Simulation summary

* HfCuZn [P-6m2], (11-20) facet, 12.8 Å slab: HSE06 density of states within about 0.2 eV of the Fermi energy 0.651 states/eV per atom
* LaRhSi3 [I4mm], neutral vacant Rh site (VRh), periodic cell with 25 atoms: PBEsol density of states within about 0.4 eV of the Fermi energy 0.359 states/eV per atom
* Pd3Au2Al [Cmmm]: r²SCAN atomic volume 16 Å³/atom
* CrNiN2 [I-42d], (110) facet, 9.1 Å slab: LDA density of states within about 0.2 eV of the Fermi energy 0.638 states/eV per atom, maximum site-projected spin moment 0.018 Bohr magnetons
* Cd3ZnS3Te [P1], neutral Te vacancy (next to 2 Cd and 2 Zn), 32-atom cell: WC calculated max. energy gap near EF 0.981 eV, calculated gap between the highest occupied and lowest unoccupied levels 0.981 eV
* InGa2AlO6 [C2/c], (001) facet, 10.4 Å slab: PBEsol electron affinity 5.2 eV
* CoPt [P4/nmm], (100) surface, 10.7 Å film: HSE12s (remark: doubtful: the cells may be in different spin or electronic states, so their differences needn't come from the stated change) density of states within about 0.2 eV of the Fermi energy 0.295 states/eV per atom, spin polarization ratio near the Fermi energy -8.60 %, maximum site-projected spin moment 2.551 Bohr magnetons
* Cu3Nb2O8 [P-1], (010) surface, 9.6 Å film: r²SCAN (remark: not the ground state) magnetic moment 0.2 μB/atom